{"formula": "IO2F", "sg": "P212121", "xc": "r2SCAN+rVV10", "nearest-neighbour bond length d(I–O) [Å]": 1.78, "nearest-neighbour bond length d(I–F) [Å]": 1.93}
{"formula": "KNiH9C2O10", "sg": "P-1", "xc": "r2SCAN+U", "nearest-neighbour bond length d(H–O) [Å]": 0.98, "nearest-neighbour bond length d(C–O) [Å]": 1.27, "nearest-neighbour bond length d(Ni–O) [Å]": 2.05, "nearest-neighbour bond length d(K–O) [Å]": 2.83}
{"formula": "ZrHf3O8", "sg": "P-1, triclinic", "xc": "r2SCAN meta-GGA", "nearest-neighbour bond length d(Hf–O) [Å]": 2.04, "nearest-neighbour bond length d(Zr–O) [Å]": 2.05}
{"formula": "CrGaTeO6", "sg": "P42nm, tetragonal", "xc": "r2SCAN+U", "nearest-neighbour bond length d(Te–O) [Å]": 1.93, "nearest-neighbour bond length d(Ga–O) [Å]": 1.96, "nearest-neighbour bond length d(Cr–O) [Å]": 1.98}